Simulation summary

Q: What does HSE give for a neutral Cd interstitial in CdHgZn2Se4 in P-42m (32-atom cell, from the pure elements) (remark: doubtful: it includes the strain energy of another functional's geometry)?
A: The defect formation energy is 2.12 eV.

Task: estimate the GGA-PBEsol result for the point defect Vac_Al⁰ (10-fold site) in Ag1 Al3 Ga4 in P-1 (32-atom supercell) (remark: doubtful: the cells may differ in a second way, such as a distortion that only some of them made, so their differences needn't come from the stated change).
Answer: largest shift of a host atom 0.587 Å

Task: estimate the r²SCAN result for a neutral Sc vacancy (next to 4 Pt and 4 Ru) in Sc3Ru2Pt in P-3m1 (36-atom cell).
Answer: mean outward shift of the defect site's first shell of neighbours 0.003 Å and largest shift of a host atom 0.093 Å

Q: What does GGA-PBEsol give for the point defect Co_Cu⁰ (site 3 of 3) in Co1 Cu7 in I4/mmm (32-atom supercell) (remark: doubtful)?
A: The density of states within about 0.4 eV of the Fermi level is 0.714 states/eV per atom, the spin polarisation near the Fermi level is -28.51 %, the net spin moment of the cell is 3.868 μB and the largest spin moment on one atom is 1.550 μB.

Q: What does GGA-PBEsol give for the point defect Pb_Al in Al1 Cu4 in P2_13 (1 out of 8)?
A: The density of states within about 0.4 eV of the Fermi level is 0.254 states/eV per atom.

Q: What does GGA-PBEsol give for Cl substituting for Br (next to 1 Ca and 2 Pb) in a sheet of Ca2PbBr6 (1 in 18)?
A: The electron affinity is 3.43 eV.

Q: What does r²SCAN give for Ti3Mo3Al2 in R32?
A: The density of states within about 0.2 eV of the Fermi level is 1.063 states/eV per atom.

Q: What does r²SCAN give for the point defect Vac_In⁰ (site 4 of 4) in In4 N5 Sc1 in Cm (30-atom supercell)?
A: The net spin moment of the cell is 3 μB and the largest spin moment on one atom is 0.730 μB.